DFT results

Task: estimate the a mean-field microkinetic model on RPBE//rev-vdW-DF2 (worse than guessing on published processes) result for Mo growth on Mo(110) by thermal ALD with sequential exposures to MoO<sub>2</sub>Cl<sub>2</sub> and AlH<sub>3</sub>(N(CH<sub>3</sub>)<sub>3</sub>) (doses: 10 Pa for 2 s then 100 Pa for 10 s, with 5 s purges) (remark: this model missed its lab check; saturation is unsure, as dense layers rebuild the surface; no growth of Mo, with solid Al2O3 favoured; that may be false, as this functional puts deposition too far uphill; the co-reactant alone keeps depositing its own metal).
Answer: net Mo loading per cycle at T = 100 °C 0.00 atoms/nm²

Q: What does a mean-field microkinetic model on r2SCAN+rVV10//rev-vdW-DF2 (worse than guessing on published processes) give for thermal atomic layer deposition of MoSi₂ from Mo(CO)₆ followed by SiH₃CH₃ on the Si-terminated (112) surface of tetragonal MoSi₂ (doses: 10 Pa for 2 s then 100 Pa for 10 s, with 5 s purges) (remark: this model missed its lab check; the model has no sink for the precursor's carbon, so any that stays limits growth; saturation is unsure, as dense layers rebuild the surface; no growth of MoSi2, with solid SiC favoured; that may be false, as this functional puts deposition too far uphill; not yet steady)?
A: The net Mo loading per cycle at T = 300 °C is 0.00 atoms/nm² and the net Si loading per cycle at T = 300 °C is 0.00 atoms/nm².

Task: estimate the a mean-field microkinetic model on r2SCAN+rVV10//rev-vdW-DF2 (worse than guessing on published processes) result for thermal ALD of Mo3Si on Si-terminated Mo3Si(110) from Mo(C6H6)2, then SiH4, then H2 (doses: 10 Pa for 2 s then 100 Pa for 10 s then 100 Pa for 10 s, with 5 s purges) (remark: this model missed its lab check; the model has no sink for the precursor's carbon, so any that stays limits growth; no growth of Mo3Si, with solid SiC favoured; that may be false, as this functional puts deposition too far uphill; the lack of growth may be false, as a ligand can't leave in the model).
Answer: net Mo loading per cycle at T = 100 °C 0.00 atoms/nm², net Si loading per cycle at T = 100 °C 0.00 atoms/nm², net Mo loading per cycle at T = 200 °C 0.00 atoms/nm² and net Si loading per cycle at T = 200 °C 0.00 atoms/nm²